Task: estimate the DFT-PBEsol result for anatase TiO₂ (I4₁/amd, tetragonal) (biaxial ε∥ = -2%, (001) plane).
Answer: strain normal to the (001) plane 3.316 %

Q: What does GW (G0W0@HSE06) give for CdIn2GeP4 (I-42m) (on the lattice of CdIn2GeAs4)?
A: The calculated band gap is 0.92 eV.

Q: What does DFT-PBEsol give for Ba7 In3 O2 (Cmmm, orthorhombic)?
A: The bulk modulus is 34 GPa.

Task: estimate the DFT (LDA) result for Ag1 Br2 H1 (I4/mcm, tetragonal).
Answer: calculated band gap 1.16 eV

Q: What does LAK give for Cr3 Rh4 (I4/mmm, tetragonal)?
A: The density of states within about 0.2 eV of the Fermi level is 0.873 states/eV per atom.

Task: estimate the DFT (LDA) result for rock-salt HgS (Fm-3m).
Answer: longitudinal speed of sound in a polycrystal 3.514 km/s, transverse speed of sound in a polycrystal 1.493 km/s and elastic Debye temperature 185.9 K
As measured, HgS (cinnabar, P3121) has a longitudinal speed of sound of 2.4 km/s and a transverse speed of sound of 1.27 km/s. As measured, HgS (phase not stated) has a Debye temperature of 152 K (calorimetric, extrapolated to 0 K).

Q: What does DFT-PBEsol give for O8 S1 Sb8 Te3 (P4/mmm, tetragonal)?
A: The volume is 17.6 Å³ per atom.

Task: estimate the rSCAN result for Ag2 Cl6 K1 P1 (R3, rhombohedral) (biaxially strained by +3% in the (0001) plane, cell otherwise fixed).
Answer: calculated smallest direct gap 2.927 eV

Task: estimate the HSE12s result for As1 Ga5 N7 Sb3 (P3m1, trigonal).
Answer: calculated band gap 0.00 eV

Q: What does DFT-HSE06 give for Ag1 As1 F4 (P4/mmm, tetragonal)?
A: The calculated smallest direct gap is 3.547 eV and the median energy of the optical transitions is 9.056 eV.

Q: What does MS-PBEl give for Ca2 In1 Pt2 (C2/c, monoclinic)?
A: The calculated band gap is 0.00 eV.

Q: What does DFT-r2SCAN give for Fe1 In1 Lu2 (P4/mmm, tetragonal) (fixed Sc₂FeIn cell)?
A: The density of states within about 0.2 eV of the Fermi level is 0.367 states/eV per atom and the mean Fermi velocity is 5.176 10⁵ m/s.

Task: estimate the DFT-PBEsol result for Zn4GeSb3 (Pm-3m).
Answer: volume 20.7 Å³ per atom

Q: What does DFT-PBEsol give for Ca3 O1 Si1 (Imma, orthorhombic) (-1% uniaxial strain parallel to [010])?
A: The energy relative to the unstrained cell is 0.833 meV/atom and the uniaxial stress, positive in tension is -1.239 GPa.

Task: estimate the DFT-PBEsol result for Ba1 Co1 O8 S2 (R3̄, rhombohedral).
Answer: net moment 0.25 μB per atom

Task: estimate the rev-vdW-DF2 result for InSH (Pm) (+2% uniaxial strain along [001], other dimensions held).
Answer: mean electron mass 0.30 electron masses